Computed values

When BaFe$_3$(CO$_3$)$_4$ in R3 is calculated with r2SCAN+U, the largest sphere-integrated spin magnetisation is 3.47 μB. When Ba$_2$Fe$_2$N$_3$ in Cmce is calculated with r2SCAN meta-GGA, the largest sphere-integrated spin magnetisation is 2.17 μB and the energy by which the best altermagnetic configuration is favored over the best non-altermagnetic one is -101 meV per magnetic atom. When Hg$_3$MnO$_2$F$_6$ in P$\bar{3}$m1 is calculated with r2SCAN+U+rVV10, the largest sphere-integrated spin magnetisation is 2.52 μB. We ran r2SCAN+U on SrZnCr(PO$_4$)$_2$ in P$\bar{1}$ and found that its largest sphere-integrated spin magnetisation is 3.07 μB.